Simulation summary

Q: What does HSE06 on r2SCAN+rVV10 geometries give for the polar Pca2₁ phase of Hf0.5Zr0.5O2 with 6.25 cat.% Ce (ε = +1% (biaxial), (111) film, Hf15Zr15Ce2O64 SQS supercell, uniform P reversal, oxygen moving across the cation planes via a Pbcm structure) (remark: not checked against measurements)?
A: The switching barrier is 185.1 meV per formula unit.

Task: estimate the PBEsol result for polar orthorhombic Hf0.5Zr0.5O2 (space group Pca2₁) (ε = -3% (biaxial), (111) film, Hf16Zr16O64 SQS supercell, uniform P reversal, oxygen moving across the cation planes via a Pbcm structure) (remark: not checked against measurements).
Answer: switching barrier 117.6 meV per formula unit and spontaneous polarization (half the charge switched along c) 64.4 μC/cm²

Task: estimate the r2SCAN result for wurtzite ZnO with Ca on 33.3% of the cation sites (stress-free, one quasi-random Zn32Ca16O48 cell, lowest unconstrained path found for polarization reversal in 48 formula units) (remark: not checked against measurements).
Answer: switching barrier 34.4 meV per formula unit

Task: estimate the PBEsol result for wurtzite AlN with Mg on 25% of the cation sites and Ta on 12.5% of the cation sites (stress-free, one quasi-random Al30Mg12Ta6N48 cell, uniform polarization reversal through the layered hexagonal structure) (remark: not checked against measurements).
Answer: switching barrier 50.8 meV per formula unit, energy of the reversed state relative to the start, with the dopants left in place -0.4 meV per formula unit and spontaneous polarization (half the charge switched along c) 121.0 μC/cm²